First-principles data

Calculations on an H atom (of a hydroxyl; nearest O at 1.007 and 1.62 Å; its O has In at 2.12 Å (which has 6 O), In at 2.18 Å (6 O)) at interstitial H (charge -1; as a hydroxyl; nearest metals In at 2.5 Å, In at 2.7 Å, In at 2.8 Å, In at 2.8 Å and In at 3.1 Å) in amorphous In-Zn oxide (In:Zn = 1:1) with LAK on r2SCAN geometries (remark: such values missed their lab check, which had only other elements; a learned potential made the glass; it may ionize in a larger cell; metals trap two of the electrons, and in HSE06 such forms are almost never as stable as charge +1) yield a C_Q (e²qQ/h) of ²H of 0.174 MHz and a quadrupolar asymmetry parameter η_Q of 0.09.